DFT results

When Ga2InAs2Sb (space group Cm, #8) is calculated with HSE06, the cell parameter a is 13.96 Å, the lattice parameter b is 4.224 Å, the unit-cell edge length c is 5.987 Å, the density is 5.464 g cm⁻³, the avg. NN distance r_NN is 2.522 Å and the conventional unit cell angle β is 115.1 deg.
When MnRb2Cl6 (space group Fm-3m, #225) is calculated with HLE16, the maximum spin magnetic moment on a single atom is 3.755 Bohr magnetons.
When Ga2Ag2Ca (space group P4/nmm, #129) is calculated with HSE06 (remark: doubtful: it includes the strain energy of another functional's geometry), the formation energy is -0.25 eV per atom.
When a neutral Rh_Co center in CoRhSrSi2 (space group I-4m2, #119) (25-atom supercell, referenced to the pure elements) is calculated with HSE06 (remark: doubtful: it includes the strain energy of another functional's geometry), the energy of formation is -2.00 eV.